Simulation summary

- amorphous multicomponent oxide with In, Ga and Zn cations in a mole ratio of 10:1:1, O atom (bonded to 4 In; 2.47 Å from the defect) at interstitial H (charge +1; as a hydroxyl; nearest metals In at 2.5 Å, In at 2.6 Å, In at 2.6 Å, In at 2.8 Å and In at 3.1 Å): HSE06 on r2SCAN geometries (remark: such values missed their lab check; a learned potential made the glass; includes a lasting rearrangement of the glass) ¹⁷O quadrupolar coupling constant C_Q 3.63 MHz
- HZO (HfZrO4) [Pc, #7], nitrogen-aluminum pair (N_O–Al_Hf), polar orthorhombic phase, Hf and Zr in alternate (001) planes, charge +1, at a 3-fold site of O, C1 symmetry, local vibrational mode: the only one, mainly a stretch of O-N: r²SCAN (remark: its lab check passed, but had no case like this) wave number within the harmonic approximation 929 cm^-1, harmonic wavenumber after ¹⁴N → ¹⁵N isotopic substitution at the defect N atom 914 cm^-1, harmonic vibrational frequency with ¹⁸O substituted for ¹⁶O at an O site 1.42 Å from the defect N atom 903 cm^-1
- Na2Si2O5 in the amorphous state, one He atom: rev-vdW-DF2 on r2SCAN+rVV10 geometries (remark: not checked against measurements; a learned potential made the glass) E(host + gas) − E(host) − E(free gas) at the most stable site (median of 5 cells) -0.01 eV
- tetragonal SrTiO3 [I4/mcm], Ag on Ti's site, charge 0, spin 1/2, about C1 symmetry, nucleus: Sr with 12 O at 2.57 to 2.95 Å, 3.39 Å from the atom with the most spin, mean of 2 alike: PBEsol on HSE06 geometries (remark: this charge is never the stable one; some of the distortion may be the host's own) ⁸⁷Sr QCC (eQV_zz/h) 10.3 MHz, atomic spin population (Voronoi partitioning) -0.001 electrons